Computed values

AgScTe₂ (space group P-3m1, trigonal)
functional: r²SCAN
calculated band gap Eg: 0.48 eV

SrBO3 (space group P1), on the lattice of BaBO3
functional: PBEsol
calculated band gap Eg: 3.57 eV

BaPtAu4 (space group Cmmm), at 2 GPa
functional: HISS
calculated band gap Eg: 0.00 eV

α-CaF₂, (110) biaxial strain, ε∥ = +3%, ε⊥ = 0
functional: r2SCAN+D3(BJ)
calculated band gap Eg: 7.71 eV
experiment: unstrained CaF2 (Fm-3m): band gap 12.6 eV